DFT results

We ran DFT (LDA) on V_Ga^{×} (8-fold site) in Sr-Au-Ga compound SrAu6Ga4 (No. 187) (33-atom host supercell, chemical potentials taken from the elemental phases) (remark: doubtful: it includes the strain energy of another functional's geometry) and found that its formation energy E_f is 1.8 eV.
When a (100) slab of SrPt2ZnGe (strontium platinum zinc germanide) (~9 Å thick, indexed on the ordered crystal's axes) is calculated with WC, the work function φ is 3.8 eV.
We ran DFT (r2SCAN) on the Ca-Mg-Pd compound CaMgPd (No. 62) and found that its density of electronic states g(E) within roughly 0.4 eV on either side of the Fermi level is 0.392 states/eV per atom.
When a (110) slab of Ta-Pd compound Ta5Pd (No. 123) (7.0 Å thick) is calculated with DFT-PBEsol, the surface energy is 2.6 J/m^2.
We ran DFT (r2SCAN) on In substituting for Au in Y5Rh2Au (Fmmm) (1 in 4) and found that its density of electronic states g(E) within roughly 0.4 eV on either side of the Fermi level is 0.823 states/eV per atom.
When V_Pd^{×} (14-fold site) in Ti-Pd compound Ti3Pd4 (No. 148) (28-atom supercell, Ti-rich conditions) is calculated with r2SCAN+SOC, the formation energy E_f is 0.6 eV.
When a (10-10) slab of Ca2Cu4SiGe (No. 164) (3.5 Å thick) is calculated with DFT (r2SCAN), the mean NN distance is 2.493 Å, the z_max − z_min of the slab's atomic positions is 2.376 Å and the minimum distance between any two atoms is 2.378 Å.
We ran DFT (r2SCAN) on Sr2Ca2In2N (strontium calcium indium nitride) (No. 141) and found that its density of electronic states g(E) within roughly 0.4 eV on either side of the Fermi level is 0.369 states/eV per atom.
We ran hybrid DFT (HSE06) on the Ca-Ir-Ga-Al compound CaIrGaAl (No. 12) (remark: doubtful: it includes the strain energy of another functional's geometry) and found that its E_form is -0.7 eV per atom.
When the (11-20) surface of LiReO3 (R3c) (7.6 Å film) is calculated with PET-OMat-S (machine-learned potential), the surface energy is 1.1 J/m^2.
When PdCu5Ag3 (Imm2) is calculated with DFT (r2SCAN), the mean bond length at the Ag site for 12-fold coordination is 2.716 Å.
When Pb_Sb (site 3 of 3) in Sb2Se (No. 164) (1/24 substitution) is calculated with OFR2 (remark: doubtful: it includes the strain energy of another functional's geometry), the energy of substitution is 0.3 eV.